| Formula | Space group | System | Method | Remark | Formation energy relative to that of P's most stable site (extreme Co-rich limit, where a native defect costs no energy) [eV] | Formation energy relative to that of P's most stable site (extreme Si-rich limit, where a native defect costs no energy) [eV] | Formation energy relative to that of P's most stable site (chemical potentials midway between their two extremes) [eV] |
|---|---|---|---|---|---|---|---|
| CoSi | No. 198 | single additional P atom, occupying a Si site after displacing its Si atom | DFT (PBEsol) | not checked against measurements; a lower pair with a displaced host atom isn't counted; may not be converged with the cell's size | 6.74 | 4.70 | 5.72 |